Calculated properties

## aminated m-HfO2(001) with 3.8 bridging NH2/nm² and 3.8 bridging OH/nm², surface Hf atom (bonded to 5 O and N, and to C of the adsorbate; 1.3 Å below the adsorbate-free surface's top heavy atom) beside intact adsorbed CO, coverage 0.95 per nm²
HSE06 ΔSCF on r²SCAN+rVV10 geometries results
remark: its lab check passed, but had no case like this; the surface is metastable, as it has a lower form; less sure for a transition metal in a compound
XPS chemical shift of Hf 4f7/2 from the substrate component: -0.18 eV